{"compound": "ZnSiSb2", "space_group": "R3m", "system": "(11-20) surface, 6.4 Å film", "method": "DFT-PBE", "average nearest-neighbor distance ⟨dNN⟩ [angstrom]": 2.577, "vertical distance between the film's topmost and bottommost nuclei [angstrom]": 5.059, "shortest interatomic contact [angstrom]": 2.414}
{"compound": "monoclinic ZrS2", "space_group": "P2_1/c", "system": "(010) surface plane, 9.5 Å film", "method": "DFT-PBEsol", "average nearest-neighbor distance ⟨dNN⟩ [angstrom]": 2.451, "vertical distance between the film's topmost and bottommost nuclei [angstrom]": 8.204, "shortest interatomic contact [angstrom]": 2.338}
{"compound": "tetragonal ZnIn2", "space_group": "I4/mcm", "system": "(101) surface plane, 8.7 Å film", "method": "DFT-PBE", "average nearest-neighbor distance ⟨dNN⟩ [angstrom]": 2.878, "vertical distance between the film's topmost and bottommost nuclei [angstrom]": 7.375, "shortest interatomic contact [angstrom]": 2.785}
{"compound": "orthorhombic CuS", "space_group": "Cmcm", "system": "(001) surface plane, 5.5 Å film", "method": "DFT-PBE", "average nearest-neighbor distance ⟨dNN⟩ [angstrom]": 2.199, "vertical distance between the film's topmost and bottommost nuclei [angstrom]": 3.301, "shortest interatomic contact [angstrom]": 2.199}
{"compound": "C40 NbSi2", "system": "(0001) surface plane, 8.8 Å film", "method": "DFT-PBE", "average nearest-neighbor distance ⟨dNN⟩ [angstrom]": 2.580, "vertical distance between the film's topmost and bottommost nuclei [angstrom]": 6.647, "shortest interatomic contact [angstrom]": 2.556}
{"compound": "cubic TiCo2Mn", "space_group": "Fm-3m", "system": "(110) surface plane, 6.0 Å film", "method": "DFT (LDA)", "average nearest-neighbor distance ⟨dNN⟩ [angstrom]": 2.379, "vertical distance between the film's topmost and bottommost nuclei [angstrom]": 4.174, "shortest interatomic contact [angstrom]": 2.305}
{"compound": "trigonal CSi3", "space_group": "P3m1", "system": "(11-20) surface plane, 5.1 Å film", "method": "DFT-r2SCAN", "average nearest-neighbor distance ⟨dNN⟩ [angstrom]": 1.961, "vertical distance between the film's topmost and bottommost nuclei [angstrom]": 4.311, "shortest interatomic contact [angstrom]": 1.785}
{"compound": "WGeSi", "system": "film with its surfaces parallel to the (010) planes, about 8 Å thick ({001} on the underlying tetragonal axes), with Pd for the outermost Ge", "method": "DFT-PBE", "average nearest-neighbor distance ⟨dNN⟩ [angstrom]": 2.616, "thickness t measured between outermost atomic centres [angstrom]": 7.193, "nearest-neighbour separation between a substitutional atom and the host film [angstrom]": 2.802}
{"compound": "orthorhombic Pt5NiSi3", "space_group": "Amm2", "system": "(010) surface plane, 5.6 Å film", "method": "DFT-PBEsol", "average nearest-neighbor distance ⟨dNN⟩ [angstrom]": 2.346, "vertical distance between the film's topmost and bottommost nuclei [angstrom]": 4.107, "shortest interatomic contact [angstrom]": 2.316}
{"compound": "rhombohedral AgCu", "space_group": "R-3m", "system": "(11-20) surface plane, 5.5 Å film", "method": "DFT-r2SCAN", "average nearest-neighbor distance ⟨dNN⟩ [angstrom]": 2.563, "vertical distance between the film's topmost and bottommost nuclei [angstrom]": 4.245, "shortest interatomic contact [angstrom]": 2.516}
{"compound": "orthorhombic KAuS", "space_group": "Cmcm", "system": "(100) surface plane, 9.4 Å film", "method": "DFT-r2SCAN", "average nearest-neighbor distance ⟨dNN⟩ [angstrom]": 2.605, "vertical distance between the film's topmost and bottommost nuclei [angstrom]": 6.379, "shortest interatomic contact [angstrom]": 2.317}
{"compound": "trigonal InAlPSb", "space_group": "P3m1", "system": "(11-20) surface plane, 4.3 Å film", "method": "DFT-PBE", "average nearest-neighbor distance ⟨dNN⟩ [angstrom]": 2.462, "vertical distance between the film's topmost and bottommost nuclei [angstrom]": 3.273, "shortest interatomic contact [angstrom]": 2.321}
{"compound": "Heusler TiAlRu2", "space_group": "Fm-3m", "system": "(110) surface plane, 6.4 Å film", "method": "DFT-PBEsol", "average nearest-neighbor distance ⟨dNN⟩ [angstrom]": 2.533, "vertical distance between the film's topmost and bottommost nuclei [angstrom]": 4.425, "shortest interatomic contact [angstrom]": 2.516}
{"compound": "orthorhombic SnO", "space_group": "Pmn2_1", "system": "nanosheet, 3 layers", "method": "PBE+D3(BJ)", "average nearest-neighbor distance ⟨dNN⟩ [angstrom]": 2.153, "thickness t measured between outermost atomic centres [angstrom]": 14.21, "mean interlayer d-spacing [angstrom]": 5.759}
{"compound": "monoclinic AlCl3", "space_group": "C2/m", "system": "nanosheet, 2 layers", "method": "PBE+D3(BJ)", "average nearest-neighbor distance ⟨dNN⟩ [angstrom]": 2.332, "thickness t measured between outermost atomic centres [angstrom]": 8.568, "mean interlayer d-spacing [angstrom]": 5.898}
{"compound": "orthorhombic Be3ZnO4", "space_group": "Amm2", "system": "(010) surface plane, 10.2 Å film", "method": "DFT-PBE", "average nearest-neighbor distance ⟨dNN⟩ [angstrom]": 1.627, "vertical distance between the film's topmost and bottommost nuclei [angstrom]": 9.070, "shortest interatomic contact [angstrom]": 1.507}